First-principles data

CH3NH2 adsorbed on Al/Cu-terminated η2-CuAl (001) (b < c < a axis convention) by detailed balance with unit sticking on rev-vdW-DF2 (remark: this method missed its lab check on binding energies) → log10 of the desorption rate constant in s⁻¹ (200 °C) 3.1, log10 of the desorption rate constant in s⁻¹ (300 °C) 5.4, log10 of the desorption rate constant in s⁻¹ (400 °C) 7.0
step in which adsorbed CH2C and adsorbed O react to give adsorbed CHC and adsorbed OH on Ir(100) by optB88-vdW//rev-vdW-DF2 (remark: not checked against measurements) → reaction energy (each species adsorbed separately) -0.34 eV
baddeleyite-type HfO2, lutetium on the hafnium site complexed with tantalum on the hafnium site, charge +1, spin 1/2, about C1 symmetry, nucleus: O with 3 Hf at 2.06 to 2.16 Å, 2.65 Å from the atom with the most spin by r2SCAN on HSE06 geometries (remark: the sign means little, as η is near 1) → quadrupole coupling eQVzz/h of ¹⁷O -1.29 MHz
amorphous InGaZnO4 slab bearing 6.9 OH per square nanometer of surface, band of the W-O stretch of OH bonded to Ga and W (mixed with the bend of OH bonded to Ga and In; one mode per cell) at the reacting site before the step O-H* + O-WF5* → (O)2WF4* + HF (earlier: WF6 binds at O-H and loses F as HF), 1.2 nm² cell by DFT (PBEsol) (remark: one small patch, and a learned potential made the glass) → mean length of the stretching bonds 2.053 Å
4H-SiC (P6_3mc), chlorine on the carbon site complexed with fluorine in an interstitial position, 4H polytype, charge -1, spin 1/2, on the hexagonal site of C, about C1 symmetry, nucleus: F with 1 Si at 1.77 Å, part of the defect, 2.84 Å from the atom with the most spin by HSE06 hybrid DFT (remark: in a test radical the isotropic part was over 25% off the all-electron value) → isotropic ¹⁹F hyperfine coupling a -2.99 MHz, axial ¹⁹F hyperfine coupling b (A∥ = a + 2b) 1.27 MHz
transfer of one hydrogen atom from CH3CH(CH3)NC(CH3)N* to the surface, leaving CH3C(CH3)NC(CH3)N*, on Al/Ni-terminated NiAl(110) at an initial coverage of 12.8 Al* per nm², 0.94 nm² cell by rev-vdW-DF2 (remark: this method missed its lab check on clean surfaces' barriers; the surface itself rearranges) → activation barrier from the adsorbed reactant 1.52 eV, reverse activation barrier from the separately adsorbed products 0.43 eV, energy of the transition state less that on the clean surface, both relative to the gas -0.32 eV
a Si vacancy with added 4 H near the interface of pseudomorphic Si0.75Ge0.25 on Si(001), 3.4 Å into the Si from interface 1 by HISS (remark: one site in one model; a nearby site is lower; a lower state of another sort isn't counted; not checked against measurements) → passivation reaction energy (negative if exothermic) exchanging atoms with H2 molecules (Fermi level at mid-gap of Si0.75Ge0.25) -3.93 eV
gaseous NbPhCl4⁻, doublet, anion of: tetrachloro(phenyl)niobium by ωB97X-D3(BJ) → Nb-C distance (center to ligand) 2.139 Å, shortest Nb-Cl distance (center to ligand) 2.329 Å, longest Nb-Cl distance (center to ligand) 2.409 Å, smallest C-Nb-Cl angle 90 degrees, largest C-Nb-Cl angle 113 degrees, smallest Cl-Nb-Cl angle 90 degrees